Cd4ZnS4Te (I-4m2), As substituting for S (next to 4 Cd), 1 in 12 by HSE → calculated largest Eg near the Fermi energy 1.339 eV, calculated E_gap (HOMO-LUMO) 0.000 eV
(101)-oriented tetragonal NbPd2Al3 surface (P4/mmm, no. 123), 11.3-Å-thick slab by HSE (remark: doubtful: it includes the strain energy of another functional's geometry) → γ_surf 1.9 J m-2
hexagonal TaNiGe (P-62m, no. 189), V_Ni^0 defect, 27 atoms per supercell, pure elements as reference by GGA-PBEsol → energy of formation 1.4 eV
V3WRu2 (Cmmm), (010) surface, 19.1 Å film by r²SCAN → electronic density of states near the Fermi level (within about 0.2 eV) 0.725 states/eV per atom
Pb2HgS2I2 (C2/m) by r2SCAN+SOC (remark: doubtful) → direction-averaged hole mass mh (harmonic mean) 4.762 m_0
tetragonal Mg3Zn2In (P4/mmm, no. 123) by HSE → calculated Eg 0.0 eV
tetragonal Y3Pd2Ga (P4/mmm, no. 123), Ti_Y defect (8-fold site), substitution level 1/12 by GAM (remark: doubtful: it includes the strain energy of another functional's geometry) → ΔE_sub 1.3 eV
orthorhombic Cs2LiPO4 (Cmc21, no. 36), Na_Li defect, substitution level 1/4 by HSE → a-axis length 5.892 angstrom, unit-cell parameter b 12.31 angstrom, c 8.183 angstrom, doped-site bond distance d_avg, averaged over the 4 nearest neighbours 2.213 angstrom, ΔV_atom/V_atom 2.261 %
monoclinic Nb2W2S7Te (Cm, no. 8), Ta_Nb defect (6-fold site), substitution level 1/8 by GFN1-xTB (tight binding) → electronic density of states near the Fermi level (within about 0.4 eV) 0.771 states/eV per atom
(010)-oriented monoclinic Cd3HgSeTe3 surface (Cm, no. 8), 6.8-Å-thick slab by HISS → electron affinity (EA) 3.8 eV
orthorhombic TaMoSe4 (Pmma, no. 51), 2D sheet, N = 3 layers by HISS → electronic density of states near the Fermi level (within about 0.2 eV) 0.369 states/eV per atom
hexagonal Nb2PtGa3 (P63/mmc, no. 194), V_Pt^0 defect, 36 atoms/cell by DFT-LDA → electronic density of states near the Fermi level (within about 0.4 eV) 0.427 states/eV per atom
ScPd6Ga2 (C2/m), (010) surface, 4.5 Å film by r2SCAN+SOC → electronic density of states near the Fermi level (within about 0.2 eV) 0.307 states/eV per atom
(100)-oriented orthorhombic CaPtH4 surface (Immm, no. 71), 7.7-Å-thick slab by GGA-PBEsol → calculated Eg 1.5 eV
(110)-oriented tetragonal In2PAs surface (P4/mmm, no. 123), 11.1-Å-thick slab by HSE → calculated Eg 0.0 eV
(001)-oriented low-temperature orthorhombic NaCN surface (Pmmn, no. 59), 9.7-Å-thick slab by MS1 → ionization energy 7.5 eV
Cu3AsSe4 (I-42m), I substituting for Se, 1 in 16 by GGA-PBEsol → ΔE_sub 0.2 eV
(11-20)-oriented trigonal ScAu2AgGa2 surface (P-3m1, no. 164), 6.7-Å-thick slab by r²SCAN → electronic density of states near the Fermi level (within about 0.2 eV) 0.516 states/eV per atom
tetragonal Zn3P2, Bi_Zn defect (site 3 of 3), substitution level 1/24 by PET-MAD-S 1.6 (machine-learned potential) → ΔE_sub 2.2 eV
(001)-oriented orthorhombic OsGa2 surface (Fddd, no. 70), 10.9-Å-thick slab by BLYP → electron work function 4.1 eV
orthorhombic Ge2STe (Pmc21, no. 26), 2D sheet, number of layers: 1 by HSE → calculated Eg 1.4 eV
cubic MnIr3 (Pm-3m, no. 221) by r2SCAN+rVV10 → electronic density of states near the Fermi level (within about 0.2 eV) 1.078 states/eV per atom, ⟨vF⟩ 3.509 10⁵ m/s, spin polarization near the Fermi level 64.82 %, largest local magnetic moment (spin contribution) 3.302 μB
cubic Pt7Al (Fm-3m, no. 225), Ga_Al defect, substitution level 1/4 by GGA-PBEsol → ΔE_sub 0.9 eV
monoclinic CrAl5 (C2/c, no. 15), Pb_Al defect (next to 9 Al and 3 Cr), substitution level 1/30 by GGA-PBEsol → ΔE_sub 2.3 eV